{"formula": "Co5Mn", "sg": "No. 123", "case": "(110) surface plane, 6.9 Å film", "xc": "HSE06", "net spin moment [μB per atom]": 2.22}
{"formula": "CoAu5", "sg": "P4/mmm", "xc": "HSE06", "net spin moment [μB per atom]": 0.39}